Simulation summary

BEEF-vdW gives Zn2CdMg2O5 (space group R3m) a harmonic mean of the directional hole effective masses of 0.703 m₀.
HSE predicts that Pb2Ge2SeSTe2 (space group Pm) (remark: doubtful: the cells may differ in a second way, such as a distortion that only some of them made, so their differences needn't come from the stated change) has a computed min. direct gap of 1.485 eV.
PET-OMat-S (machine-learned potential) predicts that BaAu2In (space group R-3m) has a softest optical mode frequency at q = 0 (negative if unstable) of 55.53 1/cm.
r²SCAN gives Ru4WTa (space group Cmmm) an electronic DOS in a window of about ±0.2 eV centered on the Fermi energy of 0.860 states/eV per atom, a Voigt–Reuss–Hill shear modulus of 86.03 GPa, a VRH Young's modulus of 232.6 GPa, a Poisson's ratio (Hill) of 0.352, a polycrystalline longitudinal sound velocity of 5.180 km s⁻¹ and a vt (polycrystal) of 2.476 km s⁻¹.
PET-OMat-S (machine-learned potential) predicts that BiTlMgCl6 (space group P312) has a formation energy per atom of -1.50 eV/atom.
MACE-MPA-0 (machine-learned potential) gives Hf2V3Cr (space group R-3m) (remark: doubtful: it relaxed to a cell whose proportions differ from the given one's by over 8%) a second-order elastic constant C44 of 50.30 GPa, a Poisson's ratio (Hill) of 0.365, a polycrystalline longitudinal sound velocity of 4.750 km s⁻¹, a vt (polycrystal) of 2.188 km s⁻¹ and a Debye temperature from elastic constants of 291.7 K.
SevenNet-l3i5 (machine-learned potential) predicts that PtCoSi2 (space group Pmn21) has a softest optical mode frequency at q = 0 (negative if unstable) of 51.51 1/cm.
HISS+SOC gives ZnNiLaGe2 (space group I-4m2) (at the lattice parameters of LaPdZnGe2) an electronic DOS in a window of about ±0.2 eV centered on the Fermi energy of 0.210 states/eV per atom.
r²SCAN predicts that Bi2Ga3CuTe2 (space group P-4m2) has a density of 6.603 g cm⁻³, a ⟨dNN⟩ of 2.667 Å, a lattice parameter along the a axis of 4.401 Å, a c-axis length of 12.28 Å and a mean distance d_avg of the 4 nearest atoms from the Bi site of 2.724 Å.
MACE-MPA-0 (machine-learned potential) predicts that SrAuNaSe2 (space group P2/c) has a formation energy per atom of -1.20 eV/atom.
HISS predicts that MoZnO4 (space group P21/c) has a softest optical mode frequency at q = 0 (negative if unstable) of 12.76 1/cm.
r²SCAN gives CoNiAgIr (space group Pmm2) (-0.5% uniaxial strain along [010]) a net magnetization of 0.92 μ_B/atom.
WC gives Ba4ZnAu (space group P4/mmm) a volume of 36.7 Å³ per atom.
DFT-LDA gives VP2 (space group C2/m) a volume of 13.1 Å³ per atom.
AM05 predicts that Ti4C5 (space group I4/m) (at the lattice parameters of Ti4O5) has an electronic DOS in a window of about ±0.2 eV centered on the Fermi energy of 0.374 states/eV per atom.
PET-MAD-S 1.6 (machine-learned potential) predicts that rock-salt ZnO (+1.5% [001] uniaxial strain, lateral dimensions fixed) has an energy relative to the unstrained structure of 1.615 meV/atom and a longitudinal stress in uniaxial tension (+) or compression (−) of 3.423 GPa.
SOGGA11 predicts that NiMn3Fe2 (space group C2/m) (remark: not the ground state; doubtful) has a volume of 11.6 Å³ per atom.
r²SCAN predicts that CuW2CS2 (space group P3m1) has a (ρλ)_c of 39.10 10⁻¹⁶ Ω m².
rVV10 predicts that Pt3TeO2Se3 (space group Cm) has a B0 of 49 GPa.
PET-OMat-S (machine-learned potential) predicts that Zn2SnSe2S2 (space group C2) has a Voigt–Reuss–Hill shear modulus of 20.61 GPa, a VRH Young's modulus of 50.98 GPa, a max. Γ phonon freq. (computed cell) of 315.4 1/cm, an enthalpy of mixing ΔH_mix from the I-42m end members Zn2SnSe4 and Zn2SnS4 of 3.795 meV/atom, a Poisson's ratio (Hill) of 0.237 and a polycrystalline longitudinal sound velocity of 3.659 km s⁻¹.
GGA-PBEsol predicts that Nb3Co2In3 (space group P-62m) has a volume of 16.8 Å³ per atom.
PET-MAD-S 1.6+D3(BJ) (machine-learned potential) gives BiSrF5 (space group C2/c) a formation energy per atom of -3.37 eV/atom.
HSE predicts that Ca3CuSn2 (space group P4/mmm) has a volume of 26.5 Å³ per atom.
r²SCAN predicts that ZnAu3Sc2Mg2 (space group P-4m2) has a volume of 18.1 Å³ per atom.
HSE predicts that PtPd5Ge3 (space group Amm2) has a formation energy per atom of -0.72 eV/atom.
Measurements on unstrained In0.5Al0.5Sb (alloy, F-43m) find a hole mobility of 80 cm²/(V s) (298 K). PBEsol on HSE06 bands + spin-orbit coupling gives ordered In0.5Al0.5Sb (space group R3m) (-1.5% equibiaxial strain in (0001)) an isotropic average of the electron mobility at T = 300 K of 1392 cm²/Vs, a μn (∥ strain plane, avg., 300 K) of 1204 cm²/Vs, an electron mobility perpendicular to the strained plane at 300 K of 1769 cm²/Vs, a directionally averaged hole mobility at 300 K of 1229 cm²/Vs, a μh (strain-plane average, 300 K) of 1679 cm²/Vs and a hole mobility perpendicular to the strained plane at 300 K of 327.0 cm²/Vs.
Experimentally, unstrained TaLiO3 (R3c) has an electronic permittivity of 4.5 (single crystal, in the basal plane, 300 K, infrared reflectivity fit) and a refractive index of 2.18 (single crystal, at 633 nm, listed as n0). r2SCAN+D3(BJ) predicts that ferroelectric TaLiO3 (-1.6% equibiaxial strain in (10-10)) has an orientationally averaged electronic relative permittivity εr,∞ of 4.659 and an isotropically averaged refractive index n(λ → ∞) of 2.158.
r²SCAN gives CuCa (space group Cmcm) an electronic DOS in a window of about ±0.2 eV centered on the Fermi energy of 0.518 states/eV per atom and an average Fermi velocity of 5.789 10⁵ m/s.
r2SCAN+rVV10 predicts that Ba2MgSeO6 (space group Fm-3m) has a computed min. direct gap of 1.424 eV.
HSE gives HgAg2GeSe3Te (space group Cm) (at 4 GPa) a computed Eg of 0.58 eV.
PET-OMat-S (machine-learned potential) gives Sn3SeS (space group Cmcm) (remark: without LO-TO splitting) a highest-frequency Γ mode without LO–TO splitting of 190 1/cm.
r²SCAN predicts that ZnPd3CuHf (space group R3m) has an electronic DOS in a window of about ±0.2 eV centered on the Fermi energy of 0.489 states/eV per atom.